| Compound | Theory | Remark | Result |
|---|---|---|---|
| BaxPb1−xTiO3 (x = 0.5)–BaSnO3 heterointerface (substrate: PrScO3(001)) | a dielectric-dependent hybrid + SOC | this method failed a lab check: barrier for electrons | CBO (BaSnO3 − Ba0.5Pb0.5TiO3) -0.381 eV |
| R-3m Ba3Nb2O8(0001) on R-3m YOF(0001) | r2SCAN+rVV10 with HSE06 band edges | - | VBO (Ba3Nb2O8 − YOF) 2.01 eV; CBO (Ba3Nb2O8 − YOF) 1.54 eV |
| amorphous Hf0.8Sc0.2O1.9 deposited on 4H-SiC | r2SCAN with hybrid band edges | a learned potential made the glass | valence-edge offset (barrier for holes) 2.198 eV |
| amorphous Ho0.8Zr0.2O1.37N0.15 deposited on GaN | dielectric-dependent PBE0 | a learned potential made the glass; 4f levels left out | theoretical insulator band gap 4.779 eV |